- monoclinic Na2Pb3Br8 (space group C2/m, No. 12): r2SCAN+rVV10 distance to the convex hull 49 meV/atom, energy of cohesion 3.04 eV atom⁻¹, ρ 4.97 g cm⁻³, ΔHf (incl. SOC) -1.170 eV atom⁻¹